crystal & symmetry & system & theory & remark & principal ⁶⁹Ga hyperfine value (smallest in size) [MHz] & principal ⁶⁹Ga hyperfine value (middle in size) [MHz] & principal ⁶⁹Ga hyperfine value (largest in size) [MHz] \\
\hline
β-Ga2O3 & No. 12 & Re dopant on a Ga site, charge +1, spin 3/2, on the Ga site with 6 O at a mean 2.00 Å, about Cs symmetry, nucleus: Ga with 6 O at 1.91 to 2.13 Å, 3.11 Å from the atom with the most spin, mean of 2 alike & HSE06 & the isotropic part lacks core polarization & 46.7 & 46.8 & 50.6 \\
hexagonal GaN & - & Be dopant on a Ga site neighboring a Fe dopant on a Ga site, charge -1, spin 5/2, about C1 symmetry, nucleus: Ga with 4 N at 1.93 to 1.96 Å, 3.22 Å from the atom with the most spin & HSE06 & the isotropic part lacks core polarization & 5.69 & 6.48 & 8.85 \\